DFT results

r2SCAN shifted to the HSE06 gap run on Eu2MgSi2O7 in P-421m finished: refractive index at 589 nm (across c) = 1.80, refractive index at 589 nm (along c) = 1.79
DFT (r2SCAN) run on Ca5Al2P6 in Pbam finished: bulk modulus = 63 GPa